{"formula": "orthorhombic Sr2Fe3O5", "sg": "Cmmm", "xc": "PET-OMat-S (machine-learned potential)", "remark": "without LO-TO splitting", "ω_max(Γ) [cm⁻¹]": 581}
{"formula": "rhombohedral CsAcSeTe", "sg": "R3m", "xc": "r2SCAN", "remark": "without LO-TO splitting", "ω_max(Γ) [cm⁻¹]": 130}
{"formula": "stannite Cu2HgSnS4", "xc": "LDA", "remark": "without LO-TO splitting", "ω_max(Γ) [cm⁻¹]": 351}
{"formula": "beta-ditantalum nitride", "xc": "PBEsol", "remark": "without LO-TO splitting", "ω_max(Γ) [cm⁻¹]": 632}
{"formula": "In2NP", "sg": "P3m1", "case": "+1.5% biaxial strain in the (0001) plane", "xc": "SevenNet-0+D3(BJ) (machine-learned potential)", "remark": "without LO-TO splitting", "ω_max(Γ) [cm⁻¹]": 472}
{"formula": "tetragonal AgInSnO4", "sg": "I-4", "xc": "HSE06", "remark": "without LO-TO splitting", "ω_max(Γ) [cm⁻¹]": 742}
{"formula": "rhombohedral RbBa2O6At", "sg": "R-3", "xc": "BEEF-vdW", "remark": "without LO-TO splitting", "ω_max(Γ) [cm⁻¹]": 602}
{"formula": "Ag2HfP2", "sg": "P-3m1", "xc": "HSE06", "remark": "without LO-TO splitting", "ω_max(Γ) [cm⁻¹]": 301}
{"formula": "orthorhombic MgCd2Se3", "sg": "Cmc2_1", "case": "(001) biaxial strain, ε∥ = +2%, ε⊥ = 0", "xc": "HSE06", "remark": "without LO-TO splitting", "ω_max(Γ) [cm⁻¹]": 260}
{"formula": "Ta2WSnS8", "sg": "P3m1", "xc": "r2SCAN+rVV10", "remark": "without LO-TO splitting", "ω_max(Γ) [cm⁻¹]": 414}
{"formula": "cubic Cr7Ge", "sg": "Pm-3", "case": "biaxial ε∥ = -1%, (001) plane", "xc": "PET-OMat-S (machine-learned potential)", "remark": "without LO-TO splitting", "ω_max(Γ) [cm⁻¹]": 326}
{"formula": "tetragonal CaZn4Se5", "sg": "I-4m2", "xc": "r2SCAN", "remark": "without LO-TO splitting", "ω_max(Γ) [cm⁻¹]": 287}